With r²SCAN, we obtain for YZr2Ni (P4mm) a cell volume per atom of 21.8 Å³ per atom.